Computed values

compound; system; theory; remark; net Mo growth per cycle (300 °C) [atoms/nm²]; net Mo growth per cycle (400 °C) [atoms/nm²]
three-reactant thermal ALD of molybdenum on the Mo(110) facet, with a MoO2F2 dose, then a HI dose, then a H2 dose; doses: 10 Pa for 2 s then 100 Pa for 10 s then 100 Pa for 10 s, with 5 s purges; a mean-field microkinetic model on r2SCAN+rVV10//rev-vdW-DF2 (worse than guessing on published processes); "this model missed its lab check; saturation is unsure, as dense layers rebuild the surface; no growth of Mo, with solid MoO2 favoured; that may be false, as this functional puts deposition too far uphill"; 0.00; 0.00